[rev-vdW-DF2] a 2-atom W cluster on Si(100)-(2×1), with one H on each dimer atom, lowest form found, including any reaction with the surface (remark: the same calculation in r2SCAN+rVV10 missed its lab check; an atom lies within the surface; includes the cost of raising sunken adatoms to the surface; it reacts with the surface, and a lower structure may well be missing): binding energy per atom relative to isolated adatoms (positive = bound) = 0.56 eV